First-principles data

According to PBEsol on rescaled r2SCAN geometries, an isolated 0.66 nm thick (112) slab of NbP (#109) (thickness: 6 atomic layers, non-equivalent faces, top termination: Nb, top-side adsorbate: F (ordered, 3.4 atoms/nm²), T = 300 K, J ∥ [1-10]) (remark: not checked against measurements; functionals differ widely on its moments) has a ballistic conductance per width of 2.89 G₀/nm, a ballistic conductance per cross-sectional area of 0.344 ×10¹⁵ S/m², a ratio to the bulk's ballistic conductance per area of 4.78, a ratio to the bulk's conductivity (at the same constant relaxation time) of 1.79 and a ratio to the clean film's ballistic conductance (along the same crystal direction) of 0.621.

According to HSE06 on r2SCAN geometries, an O atom (bonded to 1 In, 1 Ga and 1 Zn; 3.18 Å from the defect) at interstitial H (charge -1; as H on metal; nearest metals Ga at 1.7 Å, Zn at 1.7 Å, Ga at 2.5 Å, In at 3.5 Å and In at 3.6 Å) in In-Ga-Zn oxide (amorphous, 2:3:1 metal atomic ratio) (remark: such values missed their lab check; a learned potential made the glass; usually not the lowest form at this charge; includes a lasting rearrangement of the glass) has a quadrupole coupling C_Q of ¹⁷O of 5.44 MHz.

At the r2SCAN+rVV10 + SOC level, indium atom replacing silicon in a free-standing WSi2N4 monolayer (remark: an unsure charge correction; such values missed their lab check) shows a transition level above valence band (-1/-2) of 2.36 eV, a transition level below conduction band (-1/-2) of -0.13 eV and a transition level relative to the vacuum level (-1/-2) of -2.86 eV.

At the RPBE on PBEsol geometries level, Os on Nb's site at the 1/2⟨111⟩ screw dislocation in Nb (Im-3m) (Burgers vector 1/2⟨111⟩, line along ⟨111⟩, one defect per 8.5 Å of line) (remark: the same calculation in r2SCAN missed its lab check in other metals; only the best place tried, as it's hardly bound or is repelled) shows a binding energy to the dislocation (positive if they attract) of -0.05 eV.

At the DLPNO-CCSD(T)/CBS//B3LYP-D4 plus ωB97M-V/SMD solvation level, the aqueous cleavage of the Si-Si bond of SiH3-SiH3 (a cluster model of silicon) by OH⁻ (4 further explicit waters, etchant at 1 mol/L, associative path) (remark: this method missed its lab check) shows a Gibbs energy barrier at 25 °C (largest rise from the reactants or any minimum reached first) of 50.7 kJ/mol and a log10 of the Eyring rate per bond in s⁻¹ (25 °C, 1 mol/L of etchant) of 3.9.

According to HSE06 hybrid DFT, Zr on Si's site next to interstitial O in α-quartz SiO2 (P3221) (charge +1, spin 1/2, about C1 symmetry, nucleus: Si with 4 O at 1.60 to 1.64 Å, 3.52 Å from the atom with the most spin) (remark: the isotropic part lacks core polarization) has an isotropic ²⁹Si hyperfine coupling a of -0.20 MHz and an axial ²⁹Si hyperfine coupling b (A∥ = a + 2b) of -0.31 MHz.

According to optB88-vdW//rev-vdW-DF2, the reaction of adsorbed cyclo[C(C(CH)(CH3))CHCHC(CH3)(O)CHCH] with adsorbed O to adsorbed cyclo[C(C(CH)(CH3))CCHC(CH3)(O)CHCH] and OH on Ru(10-11) (remark: not checked against measurements) has a reaction energy (each species adsorbed separately) of 0.22 eV.

According to r2SCAN meta-GGA, the complex formed by a substitutional In impurity at the Ga site and a substitutional Li impurity at the Ga site in GaN (charge -2, atom: In with 4 N at 2.06 to 2.14 Å, part of the defect) has a Bader charge of In (ground state) of 1.53 e.

At the PBEsol on HSE06 geometries level, Co at an interstitial site in zinc blende Si0.5Ge0.5 (an ordered alloy, charge 0, spin 3/2, about Td symmetry, nucleus: Co with 4 Si at 2.44 to 2.45 Å and 6 Ge at 2.80 to 2.81 Å, part of the defect and with the most spin) (remark: not a gapped ground state in this method) shows a net spin on the atom (in its Voronoi cell) of 1.507 electrons.

According to PBE0-D3(BJ)/SMD//B3LYP-D4, Si–N bond cleavage in Si(NH2)2(OH)-NH2 (a silicon nitride cluster model) by OH⁻ with N(CH3)4⁺ in aqueous solution (3 more waters included explicitly, 1 mol dm⁻³ etchant with its components already associated, proceeds associatively) (remark: this method missed its lab check; ωB97M-V's Si-N barriers are far below those from measured etch rates) has a Gibbs energy barrier at 25 °C (largest rise from the reactants or any minimum reached first) of 68.9 kJ/mol and a log10 of the Eyring rate per bond in s⁻¹ (25 °C, 1 mol/L of preassociated etchant) of 0.7.

At the HISS level, a substitutional Ir impurity at the Zr site in monoclinic ZrO2 (total magnetic moment 0 μB for q = -1 and 1 μB for q = -2) (remark: a lower electronic state was found; one charge is never the lowest (negative U); from an extrapolated curve; such values missed their lab check) shows a relaxation energy (charge -2, from the geometry of charge -1) of 1.97 eV.

At the HISS + one-dimensional multiphonon theory with HSE06 coupling level, interstitial H in cubic Sc2O3 (Ia-3) (net spin 1 μB at charge 0 and 0 μB at charge -1) (remark: one charge is never the lowest (negative U); such values missed their lab check badly, and real capture can be far faster) shows a direct multiphonon capture cross-section at 300 K (electron capture at charge 0) of 1.9e-23 cm².

At the r2SCAN molecular dynamics level, one impact of a neutral 25 eV Ar atom on Cu(111) with 9.1 nm⁻² of Cl added to the clean surface (normal incidence, aimed 0.1 Å from the highest Cu atom, on a line passing 1.83 Å from Cl 1.6 Å above the top and 1.97 Å from Cl 1.6 Å above the top, slab at 0 K, at the moment of greatest force on the projectile) (remark: one trajectory, not a mean) shows a force on the projectile of 26.0 eV/Å and a kinetic energy of the projectile of 1.65 eV.

According to HSE06 on r2SCAN geometries, a Ga atom (bonded to 5 O; 2.45 Å from the defect) at interstitial H (charge +1; as a hydroxyl; nearest metals Ga at 2.4 Å, Ga at 2.4 Å, Ga at 2.5 Å, Ga at 2.5 Å and Ga at 2.6 Å) in amorphous Ga2O3 (remark: such values missed their lab check; a learned potential made the glass; the sign means little, as η is near 1) has a quadrupole coupling C_Q of ⁷¹Ga of 29.6 MHz.

At the r2SCAN on r2SCAN+rVV10 geometries level, γ-InSe (R3m) with Zn on 2% of the In sites (3.4×10²⁰ cm⁻³) (bulk layered crystal, periodic array of neutral dopants, site beside 3 Se and 1 In (in its layer's lower half, along z), at the undoped r2SCAN+rVV10 lattice, site symmetry 3m) (remark: not checked against measurements; another form is close in energy, and other methods may prefer it) shows a change from spin-orbit coupling in the Fermi level's depth in the band (undoped host with as many holes in rigid bands) of 0.012 eV.

At the PBEsol ΔSCF on r2SCAN+rVV10 geometries level, a surface Hf atom (bonded to 5 O, and to N of the adsorbate; 0.9 Å below the adsorbate-free surface's top heavy atom) beside intact adsorbed N2O on clean m-HfO2(001) (adsorbate coverage of 0.95 per nm²) (remark: its lab check passed, but had no case like this; the surface is metastable, as it has a lower form; its calibration, in a metal, may not carry over; less sure for a transition metal in a compound) shows a core-level Hf 4f7/2 binding energy (from the vacuum level of the adsorbate-free surface, calibrated to one measured line) of 22.07 eV.

At the r2SCAN meta-GGA level, Nb diffusing by the vacancy mechanism in Ru2Al3 (#139) (Nb substituting for Ru together with an Ru vacancy as the initial state, whose lowest-energy solute-vacancy complex places Nb on an Al site) shows a Bader charge of Nb (in the lowest state) of 0.36 e, a magnetic moment of Nb (in the lowest state) of 0 μB, a relaxation volume (in the lowest state) of 6.9 Å³, a shortest Nb-Ru distance (in the lowest state) of 2.51 Å and a shortest Nb-Al distance (in the lowest state) of 2.72 Å.

At the harmonic transition-state theory on RPBE//rev-vdW-DF2 level, the reaction Ir(EtCp)(chd)* → Ir(cyclo[C(CHCH3)CHCHCHCH])(chd)* + H* on Ir(111) precovered with 5.6 CO per nm² (1.61 nm² cell, chd: 1,3-cyclohexadiene) (remark: may be too fast, as any rise to the separated fragments isn't counted; the reactant is unbound in this method, so this means little) shows a log10 of the forward rate constant in s⁻¹ (200 °C) of 1.8, a log10 of the forward rate constant in s⁻¹ (300 °C) of 3.7 and a log10 of the forward rate constant in s⁻¹ (400 °C) of 5.1.

At the r2SCAN+rVV10 level, a surface O atom (bonded to Al, and to Si of the adsorbate; level with the adsorbate-free surface's top heavy atom) beside the adsorbed product of the step O-H* + Si2Cl6 → O-Si(SiCl3)Cl2* + HCl (SiCl3 = trichlorosilyl) on amorphous Al2O3 surface at a coverage of 7.2 OH per nm² (adsorbate coverage of 0.90 per nm²) (remark: one small patch, and a learned potential made the glass; the surface is metastable, as it has a lower form; the product may have lower forms) shows a bond length O-Al of 1.76 Å and a bond length O-Si (to the adsorbate) of 1.57 Å.

At the RPBE on rescaled r2SCAN geometries level, a freestanding [001]-oriented nanowire, 0.58 nm in diameter, of HfSi2 (#63) (Hf2Si4 per period, 6 atoms in total) (remark: a lower magnetic state may have been missed) shows a density of states at the Fermi level of 0.800 states/(eV atom).

At the harmonic transition-state theory on rev-vdW-DF2 level, the reaction Ta((CH3)3CN)(HN(CH3)2)(N(CH3)2)2(NH)* → Ta((CH3)3CN)(N(CH3)2)2(NH)* + HN(CH3)2* on N-terminated ε-TaN(10-11) (remark: this method missed its lab check on barriers; only an estimate, as no saddle converged) shows a log10 of the forward rate constant in s⁻¹ (200 °C) of 7.0, a log10 of the forward rate constant in s⁻¹ (300 °C) of 8.1, a log10 of the forward rate constant in s⁻¹ (400 °C) of 8.8 and a log10 of the backward rate constant in s⁻¹ (300 °C, per site at unit coverages) of -8.7.

At the ωB97X-D3(BJ) level, the gas-phase reaction between SiH(CH3)3 and atomic Br yielding Si(CH3)3 and HBr by abstraction shows a Si-H distance (reacting bond in the first reactant) of 1.49 Å, a Si-H Mayer bond order (reacting bond in the first reactant) of 0.94 and a Hirshfeld charge on the Si in the first reactant of 0.36 e.

At the r2SCAN+rVV10 level, a 5-atom Ta cluster on the β-Si3N4(10-10) surface terminated by 4.5 NH2 and 4.5 NH per nm² (most stable flat-lying geometry) (remark: may include a change of the surface itself; the flat form may be barely stable, or a saddle; the flat form isn't level) shows a shortest Ta-Ta distance within the cluster of 2.40 Å, a shortest distance to a surface H atom of 2.20 Å, a net Bader charge on the cluster of 0.33 e, a net Hirshfeld spin moment on the cluster of 2.6 μB and an adhesion energy against the free cluster frozen in this shape (positive if bound) of 3.59 eV.

According to r2SCAN+rVV10, GaMe3 adsorbed on bare 4H-SiC(11-20) (intact molecule, surface coverage 0.93 nm^-2) (remark: partly dissociated, with a bond stretched by over 18%; at best metastable, as a reacted form is lower in r2SCAN+rVV10) has a net Bader charge on the adsorbate of -0.36 e and a vacuum level shift on adsorption of -1.47 eV.

At the r2SCAN+rVV10 on rescaled r2SCAN geometries level, I at an interstitial site in NiAl (#221) (I pushes one Al aside and takes its lattice position, HI/H2 atmosphere at 1 bar of each gas, barring compound formation) (remark: not checked against measurements; the lowest interstitial has a host atom off its site, which may take a high barrier to reach; the small cell strains the interstitial, raising its energy) shows a log10 of the solubility in I atoms per host atom (100 °C) of -137.8, a log10 of the solubility in I atoms per host atom (400 °C) of -78.0 and a log10 of the solubility in I atoms per host atom (800 °C) of -50.2.

According to HSE06 hybrid DFT, Y on Hf's site in HfSiO4 (I41/amd) (charge 0, spin 1/2, about C1 symmetry, nucleus: Hf with 8 O at 2.04 to 2.29 Å, 2.11 Å from the atom with the most spin) (remark: the defect's images may have set the spin's place; the isotropic part lacks core polarization) has an isotropic ¹⁷⁷Hf hyperfine coupling a of -18.1 MHz and an axial ¹⁷⁷Hf hyperfine coupling b (A∥ = a + 2b) of -0.67 MHz.

At the binary-encounter-Bethe (BEB) theory on G0W0 levels//ωB97X-D3(BJ) level, gaseous AlH(NCO) (name: hydrido(isocyanato)aluminium) (remark: this method missed its lab check) shows a peak total electron-impact ionization cross section of 8.23 Å².

At the optB88-vdW//rev-vdW-DF2 level, HCOOH(ads) → HCO(ads) + OH(ads) on Mo(110) at an acac precoverage of 2.3 nm⁻² (1.75 nm² cell, acac: acetylacetonate) (remark: not checked against measurements; the layer rearranges into a higher form than its reference, and a lower one may exist; the layer rearranges into a lower form than its reference; the layer has a lower arrangement that the search missed) shows a reaction energy (each species adsorbed separately) of -1.46 eV.

According to HSE06 on r2SCAN geometries, an O atom (bonded to 2 In and 2 Zn; 3.23 Å from the defect) at interstitial H (charge -1; as H on metal; nearest metals Zn at 1.6 Å, In at 2.2 Å, Zn at 2.4 Å, In at 3.1 Å and Zn at 3.1 Å) in amorphous In-Zn mixed oxide with a molar In-to-Zn ratio of 1:2 (remark: such values missed their lab check; a learned potential made the glass; usually not the lowest form at this charge) has a quadrupole coupling C_Q of ¹⁷O of 2.77 MHz.

According to r2SCAN-D4/SMD//B3LYP-D4, Si–O bond cleavage in the gallium silicate cluster model SiF3–OGa(OH)2(H2O) by F⁻ in aqueous solution (3 additional explicit H₂O, etchant at 1 mol L⁻¹, alternative pathway (associative) rather than the lowest found) (remark: this method missed its lab check; the metal has fewer neighbors than in many solids, so may react far more easily than its film; the metal may hold too few waters; forms with a further bridge, which can be much lower, were left out) has a Gibbs energy barrier at 25 °C (largest rise from the reactants or any minimum reached first) of 36.7 kJ/mol.

At the PBEsol on HSE06 geometries level, the complex formed by a substitutional Hf impurity at the Al site and a substitutional Si impurity at the Al site in AlN (charge +1, spin 1/2, about C1 symmetry, nucleus: Al with 4 N at 1.86 to 1.89 Å, 3.18 Å from the atom with the most spin) (remark: sensitive to the k-mesh) shows a quadrupole coupling eQVzz/h of ²⁷Al of -2.14 MHz and a net spin on the atom (in its Voronoi cell) of 0.018 electrons.

According to HSE06-D3(BJ)//r2SCAN+rVV10, the reaction Te (adatom) + P (top layer) → Te (top layer) + P (adatom) (an adatom's exchange into the top layer) on bare GaP(110) surface (lateral cell area of 1.25 nm²) (remark: not checked against measurements) has a reaction energy of 0.56 eV.